crystal  case  theory  remark  stable charge across the gap of amorphous InGaZn4O7 [e]
Zn interstitial near the amorphous HfO2/amorphous InGaZn4O7 interface  0.5 Å into the amorphous HfO2 from interface 2, bonded to 5 O at charge +2  HSE06  one site in one model; shallow levels aren't counted  2